Relaxed structures from a DFT study of interstitial H near the interface of GeO2 on Ge(111)

They can include metastable forms and reference structures, such as a clean host or a free molecule. Learned potentials proposed many of the starting structures, and made any amorphous part.

A periodic cell (Ge119H5O64, charge +1), relaxed in r2SCAN:
188
Lattice="12.0419 0 0 -2.007 10.4286 0 0.332 0.7601 27.855" pbc="T T T"
Ge 4.211 0.212 0.8
Ge 6.19 3.685 0.823
Ge 2.094 3.62 0.947
Ge 4.106 7.222 0.865
Ge 11.918 0.301 0.992
Ge -0.017 7.153 0.977
Ge 10.098 3.754 1.139
Ge 8.135 0.236 1.181
Ge 8.175 7.278 1.208
Ge 0.026 9.558 1.474
Ge 4.155 2.526 1.636
Ge 2.089 6.021 1.592
Ge 6.096 6.034 1.614
Ge 0.067 2.577 1.836
Ge 4.087 9.466 1.801
Ge 8.095 2.573 1.861
Ge 10.102 6.034 1.983
Ge 8.081 9.53 2.052
Ge 0.074 9.53 4.049
Ge 4.127 2.533 4.126
Ge 2.08 6.018 4.091
Ge 6.101 6.013 4.116
Ge 4.096 9.497 4.242
Ge 0.09 2.56 4.271
Ge 8.094 2.579 4.296
Ge 10.117 6.019 4.39
Ge 8.109 9.511 4.439
Ge 4.081 4.86 4.938
Ge 2.109 1.384 4.991
Ge 6.09 1.387 5.049
Ge 2.049 8.336 4.96
Ge 10.107 1.432 5.106
Ge 0.12 4.871 5.07
Ge 8.055 4.892 5.098
Ge 6.07 8.296 5.066
Ge 10.157 8.366 5.096
Ge 4.079 4.854 7.409
Ge 2.104 1.383 7.47
Ge 6.1 1.395 7.497
Ge 10.106 1.424 7.535
Ge 0.112 4.857 7.514
Ge 8.062 4.885 7.545
Ge 2.066 8.332 7.45
Ge 6.076 8.308 7.515
Ge 10.134 8.351 7.554
Ge 12.113 0.258 8.309
Ge 2.113 3.696 8.326
Ge 6.039 3.711 8.32
Ge 10.098 3.752 8.305
Ge 4.054 7.142 8.29
Ge 0.087 7.162 8.329
Ge 6.093 10.641 8.291
Ge 2.093 10.652 8.286
Ge 8.086 7.196 8.368
Ge 10.088 3.758 10.743
Ge 6.107 10.641 10.74
Ge 2.117 10.656 10.739
Ge 2.124 3.704 10.806
Ge 6.025 3.703 10.781
Ge 0.081 7.148 10.772
Ge 4.069 7.122 10.759
Ge 8.07 7.188 10.846
Ge 10.104 10.7 10.756
Ge 0.083 9.499 11.431
Ge 0.056 2.614 11.53
Ge 8.059 2.555 11.457
Ge 4.104 9.438 11.518
Ge 10.093 6.052 11.638
Ge 8.11 9.525 11.629
Ge 4.076 2.489 11.725
Ge 2.069 6.016 11.684
Ge 6.042 5.992 11.685
Ge 0.079 9.48 13.825
Ge 8.073 2.575 13.862
Ge 0.061 2.636 13.965
Ge 4.161 9.399 13.961
Ge 10.056 6.037 14.106
Ge 8.15 9.542 14.111
Ge 6.021 5.904 14.192
Ge 2.035 6.029 14.187
Ge 4.077 2.393 14.261
Ge 10.065 1.508 14.682
Ge 6.23 1.246 14.77
Ge 1.907 1.283 14.752
Ge 8.082 4.796 14.827
Ge 6.194 8.262 14.835
Ge 2.054 8.443 14.772
Ge 10.193 8.385 14.804
Ge 3.944 4.711 15.033
Ge -0.011 4.9 14.95
H 8.223 4.645 16.338
O 6.796 0.635 16.38
O 1.248 1.082 16.416
O 9.86 2.086 16.367
O 1.929 8.999 16.531
O 10.637 8.58 16.551
O 6.51 8.296 16.651
O 3.731 4.511 16.802
H 4.221 8.573 16.931
Ge 0.219 5.206 17.412
O 4.068 7.71 17.366
Ge -1.278 10.125 17.359
O 1.53 6.417 17.599
O 6.158 5.602 17.708
Ge 5.826 7.286 17.88
Ge 2.223 7.939 17.876
Ge 6.98 1.239 17.999
Ge 10.157 1.466 17.956
O 6.342 2.869 17.962
O 9.153 10.461 17.971
O 1.171 3.894 18.137
Ge 2.917 3.898 18.208
O 10.954 5.874 18.378
O 3.299 2.212 18.498
O -0.049 10.005 18.609
O 8.587 1.131 18.661
O 10.97 2.756 18.806
Ge 6.802 4.338 18.769
O 8.537 4.423 18.825
O 4.021 10.504 18.87
O 8.556 7.188 19.275
Ge 9.552 5.739 19.398
Ge 2.497 1.006 19.497
O 3.516 4.905 19.524
O 5.882 7.824 19.514
O 2.369 8.401 19.524
Ge 3.076 9.89 20.185
O 1.117 1.532 20.396
Ge 11.775 2.58 20.358
O 6.163 4.343 20.389
Ge 7.428 7.955 20.382
O 7.76 9.649 20.407
O 1.749 10.932 20.597
Ge 4.508 4.613 20.93
O 0.294 4.099 20.975
O 9.938 5.553 21.073
O 10.482 1.921 21.334
O 4.057 9.583 21.567
O 0.422 6.769 21.682
Ge 7.959 10.743 21.755
O 3.936 3.261 21.869
Ge -0.572 5.319 21.904
O 4.575 6.054 21.895
O 7.282 7.109 21.901
O 0.26 9.542 22.595
O 9.297 10.025 22.62
O 6.445 10.815 22.604
Ge 5.9 6.641 22.881
Ge 0.814 7.915 22.93
Ge 3.898 9.02 23.222
H 11.212 4.929 23.335
O 2.518 7.949 23.281
O 2.069 1.833 23.401
H 8.59 0.654 23.526
Ge 3.378 2.986 23.501
O 5.273 8.051 23.686
O 6.357 5.391 24.043
Ge 0.052 10.611 23.973
O 2.772 4.479 24.184
O -0.117 7.453 24.338
Ge 9.19 9.8 24.333
O 3.988 10.337 24.369
O 8.746 8.14 24.535
O 4.646 2.405 24.57
O -1.315 10.261 24.977
O 7.982 10.893 24.962
O 1.314 10.326 25.151
Ge 4.805 0.801 25.289
O 9.938 3.112 25.749
Ge 2.919 5.074 25.821
Ge 6.17 5.469 25.798
Ge 0.409 6.764 25.838
O -0.145 5.108 25.907
O 9.22 5.78 25.866
O 2.143 6.634 25.946
Ge 8.486 7.342 26.049
O 4.517 5.527 26.307
O 6.782 7.032 26.299
Ge 10.104 1.488 26.374
Ge 10.334 4.612 26.576
O 6.845 4.263 26.89
O 5.195 0.951 26.966
O 2.348 3.965 27.04
O -0.173 7.787 27.105
O 11.653 1.346 27.175
H 4.421 8.145 27.205
O 8.689 0.993 27.264
O 8.928 8.409 27.342

A periodic cell (Ge119H5O64, charge +1), relaxed in r2SCAN:
188
Lattice="12.0419 0 0 -2.007 10.4286 0 0.332 0.7601 27.855" pbc="T T T"
Ge 4.214 0.22 0.783
Ge 6.192 3.694 0.825
Ge 2.094 3.631 0.94
Ge 4.109 7.235 0.858
Ge 11.919 0.315 0.981
Ge -0.015 7.165 0.969
Ge 10.097 3.767 1.132
Ge 8.139 0.248 1.173
Ge 8.177 7.291 1.205
Ge 0.028 9.572 1.463
Ge 4.155 2.536 1.626
Ge 2.091 6.034 1.581
Ge 6.098 6.046 1.607
Ge 0.065 2.592 1.825
Ge 4.089 9.48 1.792
Ge 8.098 2.586 1.858
Ge 10.105 6.046 1.976
Ge 8.084 9.544 2.046
Ge 0.073 9.548 4.04
Ge 4.127 2.548 4.117
Ge 2.082 6.036 4.079
Ge 6.102 6.031 4.109
Ge 4.097 9.516 4.234
Ge 0.089 2.58 4.257
Ge 8.096 2.598 4.29
Ge 10.118 6.038 4.383
Ge 8.11 9.53 4.433
Ge 4.082 4.877 4.929
Ge 2.051 8.353 4.949
Ge 2.104 1.405 4.977
Ge 6.091 1.408 5.042
Ge 10.109 1.452 5.095
Ge 0.121 4.891 5.059
Ge 8.056 4.912 5.091
Ge 6.07 8.314 5.059
Ge 10.158 8.384 5.09
Ge 4.077 4.875 7.4
Ge 2.066 8.352 7.439
Ge 2.091 1.411 7.454
Ge 6.101 1.423 7.489
Ge 10.109 1.449 7.522
Ge 0.113 4.882 7.502
Ge 8.064 4.909 7.54
Ge 6.076 8.33 7.509
Ge 10.134 8.373 7.55
Ge 4.089 0.254 8.248
Ge 8.105 0.237 8.276
Ge 12.107 0.279 8.308
Ge 2.111 3.721 8.319
Ge 6.04 3.741 8.316
Ge 10.102 3.776 8.294
Ge 0.088 7.184 8.325
Ge 4.055 7.162 8.286
Ge 8.085 7.221 8.366
Ge 10.098 3.785 10.731
Ge 2.091 10.701 10.691
Ge 6.119 10.682 10.723
Ge 12.104 0.294 10.758
Ge 2.121 3.734 10.799
Ge 6.022 3.74 10.779
Ge 4.06 7.135 10.759
Ge 0.084 7.172 10.77
Ge 8.074 7.21 10.848
Ge 8.063 2.594 11.44
Ge 0.082 9.524 11.422
Ge 4.093 9.482 11.42
Ge 0.058 2.636 11.533
Ge 10.097 6.075 11.638
Ge 8.099 9.543 11.64
Ge 4.074 2.521 11.71
Ge 2.064 6.039 11.703
Ge 6.044 6.03 11.701
Ge 8.091 2.608 13.84
Ge 0.063 9.526 13.813
Ge 3.843 9.647 13.811
Ge 0.063 2.678 13.966
Ge 10.067 6.057 14.102
Ge 8.195 9.605 14.131
Ge 4.039 2.47 14.242
Ge 6.007 5.869 14.217
Ge 2.008 6.072 14.209
H 5.07 8.912 14.633
Ge 10.072 1.563 14.709
Ge 1.898 1.313 14.763
Ge 6.21 1.389 14.795
Ge 8.103 4.809 14.838
Ge 10.212 8.402 14.796
Ge 1.985 8.471 14.822
Ge -0.021 4.917 14.992
Ge 3.902 4.758 15.081
Ge 6.507 8.112 15.052
O 6.866 0.708 16.317
H 8.247 4.646 16.345
O 1.279 1.084 16.429
O 9.888 2.144 16.384
O -1.363 8.582 16.526
O 2.012 9.013 16.537
O 3.74 4.332 16.794
O 6.64 8.199 16.806
O 4.079 7.32 17.241
Ge 0.234 5.245 17.441
O 1.466 6.496 17.449
Ge -1.265 10.119 17.36
O 6.228 5.553 17.729
Ge 2.484 7.849 17.772
Ge 5.68 7.2 17.904
O 9.13 10.43 17.879
Ge 6.995 1.214 17.982
Ge 10.172 1.458 17.956
O 6.348 2.835 17.991
O 1.176 3.94 18.18
Ge 2.916 3.864 18.25
O 10.937 5.861 18.387
O 8.604 1.107 18.64
O 3.274 2.183 18.567
O -0.095 9.991 18.646
O 11.03 2.699 18.825
Ge 6.824 4.302 18.798
O 4.042 10.473 18.832
O 8.563 4.365 18.873
O 8.558 7.159 19.296
Ge 9.548 5.713 19.423
O 2.468 8.328 19.438
O 3.549 4.894 19.526
O 5.822 7.753 19.54
Ge 2.494 0.957 19.553
Ge 3.109 9.811 20.133
Ge 11.784 2.536 20.404
O 6.178 4.303 20.421
Ge 7.384 7.918 20.354
O 7.724 9.618 20.381
O 1.133 1.496 20.48
O 1.772 10.83 20.592
Ge 4.523 4.586 20.942
O 0.295 4.059 21.018
O 9.946 5.529 21.097
O 10.458 1.885 21.338
O 4.086 9.543 21.534
O 0.428 6.749 21.686
Ge 7.929 10.699 21.734
O 3.913 3.233 21.865
Ge -0.566 5.3 21.924
O 4.569 6.012 21.931
O 7.271 7.107 21.9
O 0.235 9.536 22.594
O 9.274 9.992 22.602
O 6.426 10.772 22.602
Ge 5.901 6.634 22.884
Ge 0.81 7.913 22.919
Ge 3.903 9.014 23.194
O 2.51 7.961 23.273
O 2.049 1.826 23.423
H 11.224 4.927 23.36
H 8.578 0.65 23.51
Ge 3.362 2.976 23.5
O 5.257 8.032 23.699
Ge 0.037 10.597 23.977
O 6.378 5.397 24.058
O 2.762 4.474 24.183
O -0.117 7.454 24.335
Ge 9.17 9.795 24.315
O 3.976 10.339 24.339
O 8.706 8.142 24.537
O 4.629 2.402 24.575
O 7.979 10.907 24.948
O -1.336 10.243 24.972
O 1.3 10.318 25.157
Ge 4.796 0.789 25.273
O 9.936 3.124 25.746
Ge 2.917 5.072 25.815
Ge 6.17 5.469 25.804
Ge 0.414 6.772 25.833
O -0.141 5.116 25.917
O 9.221 5.794 25.868
O 2.148 6.635 25.949
Ge 8.474 7.349 26.054
O 4.516 5.513 26.313
O 6.777 7.026 26.334
Ge 10.107 1.497 26.36
Ge 10.333 4.623 26.571
O 6.849 4.264 26.898
O 5.196 0.934 26.953
O 2.342 3.968 27.04
O -0.167 7.798 27.101
O 11.655 1.361 27.168
H 4.424 8.157 27.198
O 8.697 1.001 27.259
O 8.927 8.42 27.342

A periodic cell (Ge119H5O64, charge -1), relaxed in r2SCAN:
188
Lattice="12.0419 0 0 -2.007 10.4286 0 0.332 0.7601 27.855" pbc="T T T"
Ge 4.188 0.225 0.752
Ge 6.155 3.7 0.817
Ge 2.058 3.633 0.928
Ge -0.052 7.171 0.95
Ge 4.066 7.234 0.854
Ge 11.893 0.313 0.976
Ge 8.113 0.25 1.147
Ge 10.069 3.766 1.126
Ge 8.131 7.297 1.204
Ge 0.002 9.576 1.458
Ge 4.119 2.538 1.623
Ge 2.047 6.033 1.583
Ge 6.054 6.05 1.617
Ge 0.034 2.588 1.832
Ge 8.062 2.587 1.848
Ge 4.057 9.486 1.778
Ge 10.064 6.053 1.958
Ge 8.05 9.552 2.047
Ge 0.032 9.556 4.038
Ge 4.081 2.559 4.123
Ge 2.029 6.038 4.085
Ge 6.052 6.044 4.119
Ge 4.053 9.525 4.225
Ge 0.043 2.583 4.269
Ge 8.05 2.605 4.286
Ge 10.064 6.052 4.362
Ge 8.062 9.544 4.436
Ge 4.033 4.892 4.949
Ge 2.006 8.359 4.949
Ge 2.062 1.407 4.994
Ge 6.045 1.414 5.047
Ge 10.056 1.463 5.118
Ge 0.053 4.901 5.056
Ge 8.01 4.922 5.091
Ge 6.022 8.329 5.077
Ge 10.111 8.395 5.089
Ge 4.022 4.9 7.427
Ge 2.014 8.36 7.439
Ge 2.049 1.414 7.475
Ge 6.048 1.43 7.497
Ge 0.023 4.892 7.496
Ge 8.008 4.926 7.54
Ge 6.022 8.354 7.534
Ge 10.081 8.386 7.55
Ge 10.045 1.459 7.552
Ge 4.051 0.244 8.281
Ge 8.04 0.257 8.334
Ge 12.054 0.288 8.323
Ge 2.025 3.746 8.283
Ge 5.995 3.749 8.321
Ge 10.021 3.782 8.343
Ge 0.031 7.193 8.326
Ge 3.999 7.196 8.326
Ge 8.035 7.238 8.385
Ge 2.013 3.772 10.735
Ge 2.067 10.703 10.727
Ge 12.049 0.303 10.772
Ge 5.957 3.742 10.774
Ge 9.985 3.779 10.797
Ge 0.027 7.189 10.771
Ge 4.008 7.207 10.809
Ge 6.044 10.696 10.796
Ge 8.016 7.237 10.87
Ge 0.037 9.538 11.427
Ge -0.018 2.65 11.53
Ge 3.947 2.569 11.598
Ge 7.954 2.589 11.588
Ge 4.047 9.527 11.634
Ge 5.984 6.033 11.684
Ge 2.008 6.054 11.687
Ge 10.042 6.09 11.655
Ge 8.049 9.572 11.689
Ge 0.058 9.518 13.818
Ge 4.102 2.37 14.031
Ge -0.031 2.621 13.959
Ge 7.895 2.572 14.032
Ge 10.02 6.07 14.126
Ge 4.11 9.469 14.105
Ge 5.956 5.949 14.175
Ge 1.989 6.04 14.191
Ge 8.075 9.576 14.19
Ge 1.915 1.356 14.661
Ge 9.966 1.556 14.759
Ge 8.021 4.854 14.825
Ge 2.021 8.443 14.787
Ge 10.165 8.435 14.788
Ge 3.903 4.652 14.904
Ge -0.05 4.887 14.935
Ge 6.127 8.275 14.929
Ge 6.147 1.208 15.171
H 8.178 4.784 16.339
O 7.567 0.645 16.379
O 1.431 1.105 16.387
H 5.199 1.397 16.369
O 10.113 2.213 16.432
O -1.374 8.628 16.518
O 1.959 8.911 16.538
O 3.806 4.282 16.661
O 6.598 8.095 16.672
O 4.084 7.235 17.225
Ge -1.142 10.163 17.321
Ge 0.27 5.158 17.39
O 1.522 6.378 17.541
O 6.239 5.448 17.733
Ge 5.712 7.117 17.817
Ge 2.5 7.773 17.754
Ge 7.299 1.115 18.018
Ge 10.337 1.544 18.012
O 9.33 10.542 18.015
O 6.492 2.683 18.067
O 1.253 3.839 18.08
Ge 2.995 3.848 18.123
O 11.017 5.798 18.399
O 3.425 2.197 18.524
O 0.05 9.999 18.595
O 8.837 1.21 18.845
Ge 6.877 4.21 18.788
O 4.278 10.353 18.793
O 11.136 2.814 18.908
O 8.613 4.315 18.879
O 8.663 7.104 19.322
O 3.587 4.876 19.441
Ge 9.623 5.637 19.413
O 2.538 8.305 19.411
Ge 2.651 0.961 19.487
O 5.89 7.659 19.468
Ge 3.248 9.773 20.057
Ge 7.424 7.841 20.309
O 7.757 9.542 20.342
Ge -0.087 2.531 20.427
O 6.203 4.261 20.411
O 1.313 1.506 20.453
O 1.941 10.835 20.52
Ge 4.537 4.565 20.866
O 0.46 4.026 21.126
O 10.028 5.406 21.087
O 10.657 1.819 21.365
O 4.17 9.481 21.502
Ge 8.003 10.657 21.65
O 0.451 6.758 21.661
O 3.902 3.236 21.822
Ge -0.486 5.272 21.927
O 4.567 5.98 21.886
O 7.279 7.062 21.879
O 0.265 9.557 22.547
O 6.494 10.811 22.508
O 9.282 9.885 22.572
Ge 5.894 6.601 22.841
Ge 0.828 7.93 22.881
Ge 3.931 9.001 23.159
O 2.521 7.971 23.262
H 8.649 0.753 23.39
O 2.036 1.836 23.41
H 11.299 4.955 23.377
Ge 3.355 2.983 23.451
O 5.262 7.995 23.682
Ge 0.035 10.601 23.938
O 6.352 5.372 24.041
O 2.748 4.469 24.16
O -0.113 7.491 24.301
Ge 9.166 9.775 24.287
O 3.983 10.336 24.302
O 4.624 2.396 24.526
O 8.703 8.128 24.545
O -1.337 10.241 24.933
O 7.99 10.911 24.91
O 1.298 10.316 25.119
Ge 4.795 0.786 25.23
O 9.928 3.121 25.733
Ge 2.885 5.066 25.794
Ge 6.136 5.464 25.783
Ge 0.389 6.791 25.801
O -0.182 5.139 25.878
O 9.173 5.783 25.891
O 2.12 6.633 25.921
Ge 8.436 7.345 26.058
Ge 10.101 1.488 26.335
O 4.482 5.504 26.296
O 6.735 7.025 26.311
Ge 10.313 4.622 26.565
O 5.176 0.941 26.917
O 6.809 4.264 26.886
O 2.296 3.973 27.022
O -0.194 7.81 27.073
O 8.687 0.992 27.23
O 11.643 1.347 27.151
H 4.381 8.147 27.192
O 8.874 8.43 27.337

A periodic cell (Ge119H5O64, charge -1), relaxed in r2SCAN:
188
Lattice="12.0419 0 0 -2.007 10.4286 0 0.332 0.7601 27.855" pbc="T T T"
Ge 4.219 0.225 0.833
Ge 6.205 3.679 0.765
Ge 4.115 7.208 0.851
Ge 11.935 0.291 0.982
Ge 2.124 3.595 0.956
Ge -0.005 7.125 0.961
Ge 10.104 3.738 1.124
Ge 8.143 0.22 1.17
Ge 8.191 7.269 1.17
Ge 0.038 9.534 1.454
Ge 2.102 5.999 1.585
Ge 6.113 6.02 1.586
Ge 4.183 2.527 1.669
Ge 0.078 2.565 1.827
Ge 8.095 2.562 1.84
Ge 4.095 9.449 1.798
Ge 10.107 6.019 1.972
Ge 8.094 9.517 2.033
Ge 0.08 9.497 4.026
Ge 4.142 2.521 4.147
Ge 2.087 5.993 4.085
Ge 6.111 5.993 4.097
Ge 4.104 9.473 4.237
Ge 0.094 2.536 4.262
Ge 8.094 2.56 4.279
Ge 10.117 5.999 4.379
Ge 8.116 9.492 4.418
Ge 4.092 4.848 4.946
Ge 2.113 1.346 4.968
Ge 2.056 8.31 4.955
Ge 6.1 1.363 5.057
Ge 10.104 1.41 5.098
Ge 0.118 4.847 5.062
Ge 8.057 4.869 5.096
Ge 6.082 8.276 5.055
Ge 10.16 8.347 5.089
Ge 2.099 1.325 7.439
Ge 4.081 4.832 7.414
Ge 2.07 8.299 7.443
Ge 6.101 1.367 7.503
Ge 10.092 1.394 7.532
Ge 0.103 4.821 7.503
Ge 8.06 4.859 7.547
Ge 6.085 8.286 7.502
Ge 10.128 8.328 7.546
Ge 12.098 0.233 8.317
Ge 2.108 3.63 8.27
Ge 6.038 3.685 8.329
Ge 10.09 3.715 8.317
Ge 0.08 7.132 8.31
Ge 4.071 7.127 8.288
Ge 2.093 10.616 8.284
Ge 6.084 10.61 8.318
Ge 8.085 7.17 8.376
Ge 2.114 3.601 10.724
Ge 0.074 7.108 10.743
Ge 2.11 10.606 10.737
Ge 6.013 3.676 10.789
Ge 10.073 3.714 10.761
Ge 4.086 7.104 10.75
Ge 6.078 10.599 10.775
Ge 10.076 10.67 10.771
Ge 8.066 7.159 10.856
Ge 0.061 9.463 11.411
Ge 8.031 2.52 11.491
Ge 2.086 5.907 11.509
Ge 0.049 2.587 11.572
Ge 10.092 6.015 11.636
Ge 4.075 9.403 11.597
Ge 4.068 2.44 11.713
Ge 6.041 5.964 11.712
Ge 8.085 9.49 11.666
Ge 0.093 9.422 13.793
Ge 8.043 2.546 13.905
Ge 2.099 5.899 13.929
Ge 0.08 2.701 14.03
Ge 10.101 6.008 14.099
Ge 4.098 9.36 14.062
Ge 4.074 2.361 14.249
Ge 6.049 5.909 14.227
Ge 8.104 9.518 14.154
Ge 1.898 1.237 14.707
Ge 10.076 1.514 14.655
Ge 2.017 8.197 14.654
Ge 8.113 4.79 14.842
Ge 10.176 8.362 14.759
Ge 6.192 1.211 14.857
Ge 6.119 8.266 14.931
Ge 3.976 4.683 14.992
Ge 0.097 5.023 15.002
O 9.773 2.104 16.318
O 1.512 7.785 16.273
O 1.277 0.989 16.373
H 8.247 4.668 16.353
O 6.566 0.654 16.527
O 10.59 8.524 16.506
O 3.784 4.404 16.742
O 6.345 8.322 16.701
Ge -1.364 10.071 17.306
Ge 0.367 5.706 17.445
O 3.838 7.34 17.41
H 2.202 9.616 17.699
O 9.006 10.379 17.727
O 6.516 3.05 17.812
O 6.194 5.752 17.817
Ge 10.116 1.438 17.88
O 1.178 4.175 17.939
O 10.694 5.726 17.916
Ge 5.488 7.362 17.904
Ge 2.303 8.109 17.993
Ge 6.937 1.371 18.074
Ge 2.877 3.917 18.152
O 3.121 2.199 18.431
O 1.131 6.86 18.524
O 8.577 1.143 18.634
O 11.08 2.628 18.703
O -0.289 10.013 18.675
Ge 6.823 4.455 18.793
O 8.536 4.541 19.078
O 8.557 7.369 19.079
Ge 9.58 5.945 19.224
O 6.016 0.686 19.343
Ge 2.392 0.997 19.491
O 3.496 4.847 19.51
O 5.822 8.021 19.491
O 2.874 8.393 19.753
Ge 7.415 8.037 20.222
Ge 11.736 2.597 20.315
Ge 3.094 10 20.314
O 6.126 4.241 20.386
O 7.839 9.713 20.396
O 1.107 1.611 20.49
O 1.589 10.861 20.583
O 0.208 4.176 20.8
O 10.189 6.102 20.841
Ge 4.491 4.569 20.902
O 10.438 1.994 21.324
Ge -0.505 5.464 21.746
O 0.753 6.703 21.747
O 7.313 7.079 21.707
Ge 7.994 10.79 21.745
O 3.895 3.23 21.855
O 4.586 6 21.898
O 3.86 10.026 21.888
O 9.377 10.136 22.614
Ge 5.968 6.649 22.75
O 0.399 9.481 22.674
O 6.512 10.805 22.652
Ge 1.017 7.87 22.989
H 11.092 5.029 23.122
Ge 4.007 9.081 23.324
O 2.114 1.781 23.489
Ge 3.432 2.925 23.494
O 2.683 7.939 23.477
O 5.433 8.099 23.556
H 6.685 11.037 23.577
O 6.454 5.443 23.977
Ge 0.147 10.553 24.032
O 2.832 4.412 24.212
O -0.007 7.384 24.339
Ge 9.263 9.81 24.302
O 4.758 2.333 24.49
O 8.801 8.147 24.485
O 4.139 10.21 24.675
O -1.245 10.187 25.005
O 8.039 10.863 24.975
O 1.394 10.322 25.241
Ge 4.895 0.793 25.344
O 9.916 3.094 25.75
Ge 6.232 5.491 25.721
Ge 2.99 5.024 25.83
O 9.287 5.798 25.829
Ge 0.453 6.688 25.847
O -0.106 5.032 25.927
O 2.178 6.556 26.039
Ge 8.539 7.357 26.001
O 4.586 5.54 26.256
O 6.841 7.042 26.271
Ge 10.121 1.472 26.37
Ge 10.344 4.593 26.561
O 6.894 4.283 26.837
O 5.198 1.127 27.017
O 2.462 3.902 27.059
O -0.167 7.712 27.1
O 11.673 1.367 27.171
H 4.421 8.139 27.192
O 8.708 0.96 27.254
O 8.968 8.411 27.314

A periodic cell (Ge119H5O64, net moment 1 μB), relaxed in r2SCAN:
188
Lattice="12.0419 0 0 -2.007 10.4286 0 0.332 0.7601 27.855" pbc="T T T"
Ge 4.249 0.209 0.784
Ge 6.225 3.665 0.799
Ge 2.131 3.6 0.942
Ge 4.142 7.204 0.853
Ge 11.967 0.283 0.977
Ge 0.021 7.139 0.967
Ge 10.138 3.738 1.123
Ge 8.179 0.219 1.162
Ge 8.213 7.261 1.188
Ge 0.078 9.544 1.464
Ge 4.195 2.514 1.637
Ge 2.127 6.001 1.583
Ge 6.135 6.015 1.603
Ge 0.105 2.559 1.829
Ge 8.132 2.557 1.845
Ge 4.126 9.452 1.779
Ge 10.142 6.019 1.973
Ge 8.127 9.515 2.035
Ge 0.109 9.532 4.032
Ge 4.159 2.536 4.122
Ge 2.112 6.012 4.081
Ge 6.135 6.011 4.107
Ge 4.128 9.493 4.22
Ge 0.123 2.558 4.262
Ge 8.126 2.572 4.28
Ge 10.149 6.014 4.382
Ge 8.15 9.507 4.423
Ge 4.118 4.862 4.933
Ge 2.086 8.331 4.944
Ge 2.144 1.381 4.979
Ge 6.123 1.381 5.035
Ge 6.108 8.3 5.049
Ge 10.143 1.427 5.091
Ge 0.154 4.867 5.065
Ge 8.089 4.884 5.089
Ge 10.201 8.362 5.083
Ge 4.111 4.858 7.405
Ge 2.099 8.334 7.438
Ge 2.128 1.39 7.459
Ge 6.131 1.396 7.485
Ge 10.139 1.427 7.523
Ge 0.146 4.86 7.514
Ge 8.095 4.888 7.539
Ge 6.111 8.315 7.5
Ge 10.167 8.355 7.543
Ge 4.123 0.228 8.266
Ge 0.1 0.258 8.311
Ge 2.15 3.698 8.332
Ge 6.073 3.712 8.317
Ge 10.131 3.752 8.305
Ge 4.094 7.149 8.283
Ge 0.121 7.168 8.327
Ge 6.128 10.647 8.285
Ge 8.121 7.204 8.358
Ge 10.117 3.767 10.748
Ge 2.123 10.666 10.717
Ge 6.14 10.656 10.737
Ge 2.163 3.712 10.819
Ge 6.047 3.708 10.783
Ge 4.112 7.133 10.752
Ge 0.11 7.155 10.773
Ge 8.092 7.205 10.838
Ge 10.125 10.711 10.766
Ge 0.104 9.503 11.442
Ge 0.092 2.624 11.541
Ge 8.087 2.567 11.463
Ge 4.12 9.462 11.466
Ge 10.114 6.067 11.625
Ge 8.134 9.53 11.648
Ge 4.116 2.484 11.739
Ge 2.116 6.034 11.675
Ge 6.083 5.996 11.699
Ge 0.105 9.492 13.839
Ge 8.105 2.599 13.873
Ge 4.135 9.434 13.892
Ge 0.105 2.674 13.974
Ge 10.076 6.066 14.082
Ge 8.156 9.572 14.143
Ge 6.029 5.879 14.225
Ge 2.087 6.066 14.166
Ge 4.115 2.39 14.28
Ge 10.106 1.554 14.703
Ge 6.132 8.272 14.698
Ge 6.292 1.237 14.793
Ge 1.935 1.294 14.772
Ge 8.124 4.818 14.85
Ge 10.207 8.405 14.81
Ge 2.089 8.47 14.809
Ge 0.037 4.966 14.901
Ge 3.947 4.699 15.074
O 6.938 0.594 16.407
O 1.265 1.088 16.436
O 9.899 2.145 16.389
H 8.265 4.664 16.36
O 2.005 9.032 16.541
O 10.628 8.597 16.562
O 6.078 8.447 16.708
O 3.721 4.347 16.822
H 5.644 9.331 16.814
Ge 0.145 5.369 17.324
O 3.783 7.125 17.398
Ge -1.277 10.135 17.375
O 6.229 5.713 17.656
O 6.373 2.94 17.789
O 1 6.784 17.911
Ge 5.412 7.216 17.934
Ge 2.273 7.929 17.873
Ge 7.009 1.327 17.996
Ge 10.182 1.505 17.971
O 10.578 5.675 17.961
O 9.135 10.471 17.955
O 1.08 4.059 18.077
Ge 2.803 3.924 18.23
O 3.159 2.257 18.609
O 8.606 1.178 18.67
Ge 6.717 4.38 18.713
O -0.096 10.022 18.667
O 10.997 2.744 18.877
O 4.003 10.711 18.933
O 8.419 4.402 19.011
O 8.454 7.229 19.165
Ge 9.465 5.785 19.277
O 3.358 4.966 19.543
O 5.72 7.861 19.505
O 2.481 8.487 19.5
Ge 2.428 1.003 19.592
Ge 3.082 9.971 20.194
O 5.98 4.277 20.284
Ge 7.318 7.938 20.292
O 7.635 9.635 20.403
O 1.046 1.477 20.524
Ge 11.717 2.542 20.459
O 1.719 10.951 20.651
Ge 4.377 4.614 20.91
O 10.056 5.786 20.896
O 0.254 4.057 21.066
O 10.39 1.889 21.389
O 4.071 9.682 21.579
O 0.563 6.734 21.692
O 3.816 3.251 21.839
O 7.23 7.019 21.779
Ge 7.892 10.689 21.77
Ge -0.576 5.391 21.854
O 4.52 6.024 21.914
O 0.295 9.52 22.589
O 9.264 9.966 22.581
O 6.416 10.753 22.684
Ge 5.888 6.61 22.839
Ge 0.895 7.907 22.928
Ge 3.963 9.057 23.21
H 11.037 5.074 23.262
O 2.588 7.98 23.3
O 2.032 1.806 23.439
Ge 3.336 2.966 23.49
O 5.332 8.057 23.63
H 6.602 11.015 23.6
O 6.373 5.377 24.009
Ge 0.072 10.574 23.975
O 2.753 4.461 24.183
O -0.058 7.45 24.324
Ge 9.202 9.751 24.298
O 4.042 10.33 24.407
O 4.651 2.385 24.499
O 8.752 8.094 24.507
O 8.023 10.864 24.948
O -1.301 10.185 24.952
O 1.343 10.316 25.149
Ge 4.829 0.806 25.273
O 9.994 3.087 25.726
Ge 2.932 5.052 25.817
Ge 6.191 5.442 25.768
O 9.247 5.748 25.847
Ge 0.441 6.753 25.829
O -0.115 5.097 25.873
O 2.173 6.619 25.954
Ge 8.508 7.307 26.032
O 4.539 5.502 26.272
O 6.804 7.001 26.277
Ge 10.161 1.465 26.357
Ge 10.373 4.589 26.559
O 5.219 1.009 26.941
O 6.868 4.236 26.858
O 2.376 3.936 27.033
O -0.149 7.769 27.096
O 8.742 0.979 27.243
O 11.712 1.324 27.152
H 4.457 8.119 27.19
O 8.954 8.383 27.314
